Simulation summary

Cd2 Mg1 S1 Te2 (#156), Hg-on-Cd substitution (Hg_Cd) (next to 3 S and 1 Te), 1 out of 8 by DFT (LDA) (remark: doubtful: it includes the strain energy of another functional's geometry) -> substitution energy 0.74 eV
Ag2MnSiS4 (I-42m) by DFT-HSE06 -> mean atomic volume 21.8 A^3/atom
Ga1 P1 Sr1 (#62), (001)-oriented surface, film thickness 8.7 Å by DFT-HSE06 (remark: doubtful: it includes the strain energy of another functional's geometry) -> surface formation energy 0.68 J/m²
Ta2NbMoB4 (Amm2), neutral H interstitial, 24-atom cell by DFT-r2SCAN -> n at 589 nm 2.982, n at 193 nm 2.160
Fe1 In2 Y6 (#189), neutral Y-site vacancy (V_Y) (14-fold site), cell size N_atoms = 27 by DFT-PBEsol -> average DOS within approximately ±0.4 eV of the Fermi level 1.206 states/eV per atom, spin polarization near E_F -4.34 %, net spin magnetic moment per cell 0.721 Bohr magnetons, largest local magnetic moment (spin contribution) 1.754 Bohr magnetons
Ga3 N2 P1 (#44), (100)-oriented surface, film thickness 6.8 Å by DFT (LDA) -> theoretical bandgap energy 1.45 eV
Al3 V5 (#119) by DFT-HSE06 (remark: doubtful: it includes the strain energy of another functional's geometry) -> formation energy from the elements -0.26 eV/atom
In1 S1 Sb1 (#8), freestanding sheet, 1L by r²SCAN+D3(BJ) -> formation energy from the elements -0.29 eV/atom
Bi1 La1 Rb2 S4 (#10) by DFT-HSE06 -> theoretical largest energy gap near the Fermi level 2.634 eV, theoretical gap between the highest occupied and lowest unoccupied levels 2.634 eV
Ca2Al2O5 (Fmmm), Ge substituting for Al (4-fold site), 1 in 8 by DFT-PBEsol -> net spin magnetic moment per cell 1 Bohr magnetons, largest local magnetic moment (spin contribution) 0.171 Bohr magnetons
ErNiAl (P-62m) by DFT-PBEsol -> average DOS within approximately ±0.2 eV of the Fermi level 1.980 states/eV per atom, spin polarization near E_F -67.00 %, largest local magnetic moment (spin contribution) 2.585 Bohr magnetons
ordered MoSSe0.5Te0.5 (#12), freestanding sheet, 1L by TASK (remark: doubtful) -> VBM depth below vacuum 5.03 eV